formula, case, theory, remark, initial-state O 1s binding-energy shift (relative to its element's mean in the defect-free film) [eV], initial-state O 1s binding-energy shift (relative to the same atom without the defect) [eV]
a-InGaZnO4, "O atom (bonded to 1 In and 3 Zn; 3.68 Å from the defect) at interstitial H (charge -1; as a hydroxyl; nearest metals Ga at 2.3 Å, Ga at 2.5 Å, Zn at 2.8 Å, In at 2.9 Å and In at 3.0 Å)", r2SCAN meta-GGA, "not checked against measurements; a learned potential made the glass; it may ionize in a larger cell; metals trap two of the electrons, and in HSE06 such forms are almost never as stable as charge +1; includes a lasting rearrangement of the glass; without the cell's charged background, about 0.2 eV higher per unit of positive charge; with the core hole its sign may differ", -0.59, -0.09